DFT results

Formula  Case  Functional  Remark  Result
Rh_2 on TiN(111) whose next N layer is fully replaced by NH  most stable structure located, not reacted with the substrate  PBEsol  the same calculation in r2SCAN+rVV10 missed its lab check; rests on an intact structure that is metastable against reacting with the surface; an idealized termination; the flat form isn't level  binding energy per atom against isolated adatoms (positive if bound) -0.10 eV; energy to detach one atom as an isolated adatom -0.20 eV; energy per atom relative to the bulk metal 3.14 eV; binding energy per atom against free atoms (positive if bound) 3.54 eV
(101)-oriented SiO2 in the alpha-cristobalite phase with 4.9 surface F atoms per nm²  etch step (*O)2SiF2 + HCl(g) → (*O)SiClF2 + *OH (HCl breaking the Si-O back bond; once the site has reacted with 1 HF), periodic slab with a lateral area of 1.63 nm²  r²SCAN+rVV10  -  zero-point correction to the activation barrier (from the adsorbed state) -0.01 eV; zero-point correction to the transition-state energy (relative to the separated reactants) 0.01 eV; zero-point correction to the adsorption energy before reaction 0.03 eV; zero-point correction to the reaction energy (from the separated reactants to the product) 0.13 eV